Task: estimate the r²SCAN on HSE06 geometries result for the C–Ca complex (CN–CaAl) in AlN (charge -1, spin 1/2, about C3v symmetry, nucleus: Al with 4 N at 1.87 to 1.89 Å, 4.16 Å from the atom with the most spin, mean of 6 alike) (remark: the sign means little, as η is near 1).
Answer: quadrupole coupling eQVzz/h of ²⁷Al 1.43 MHz